- tetragonal LiZnGe in P4/nmm, wavelength: 633, thickness: 10: PBEsol, for the best-conducting or the mean polarisation energy of the lowest plasmon for the best-conducting or the mean polarisation 2.14 eV
- tetragonal CaOsSi in P4/nmm: r²SCAN energy of formation -0.5 eV per atom
- tetragonal (NF<sub>4</sub>)(HF<sub>2</sub>) in I-4m2: r²SCAN density 2.08 g/cm³, energy above competing phases 29 meV/atom, cohesive energy 2.17 eV/atom
- orthorhombic Zr<sub>2</sub>Be<sub>3</sub>Si in Pmmn: r²SCAN phonon-limited resistivity at 300 K along the best direction in r2SCAN 23.43 μΩ cm, ratio of the highest to the lowest resistivity by direction in r2SCAN 1.11, phonon-limited resistivity at 77 K by Ziman's formula in r2SCAN 2.31 μΩ cm, rise of the phonon-limited resistivity with temperature at 300 K 0.429 % per K, Drude lifetime of the electrons at 300 K in r2SCAN 12.1 fs, plasma energy in r2SCAN 4.07 eV
- NaLiSO4 in I-4: r²SCAN theoretical least direct gap 7.12 eV
- monoclinic Bi<sub>2</sub>CdHfO<sub>6</sub> in Pc: HSE energy of formation -1.8 eV per atom
- Sr2ZnP2 in Pmmn: a calculation of effective masses (r2SCAN on HSE06's structure, without spin-orbit coupling) mean hole mass 0.39 mₑ, density-of-states mass of the electrons 0.47 mₑ, electron mass in the lightest direction 0.13 mₑ, electron mass in the heaviest direction 0.92 mₑ, electrons' distance to the next band at their edge 0.74 eV, density-of-states mass of the holes 0.70 mₑ
- tetragonal Cu<sub>3</sub>Tl<sub>2</sub>Ga<sub>10</sub> in I4/mmm: isotropic Eliashberg theory in r2SCAN superconducting temperature by isotropic Eliashberg theory in r2SCAN 2.6 K
- cubic antiperovskite Mn<sub>3</sub>InN: r²SCAN spin polarisation of the current 18 %, lowest plasma frequency of any direction 4.32 eV, highest plasma frequency of any direction 4.32 eV, resistivity times mean free path 12.3 10⁻¹⁶ Ω m², resistivity times mean free path, along the best axis 12.3 10⁻¹⁶ Ω m², resistivity times mean free path, along the worst axis 12.3 10⁻¹⁶ Ω m²
- KNbO3 in R-3: r²SCAN net moment 0.0 μB per atom
- orthorhombic ZrWRe in Imma: r²SCAN volume 18 Å³ per atom
- SrPbS2 in R-3m: r2SCAN+rVV10 change of the mean refractive index with pressure 9.19 10⁻³ per GPa, largest stress-optic coefficient 33.33 per TPa, largest acousto-optic figure of merit for longitudinal sound 19.6 10⁻¹⁵ s³/kg, largest Brillouin figure n⁷p²/ρv 908 10⁻⁹ m² s/kg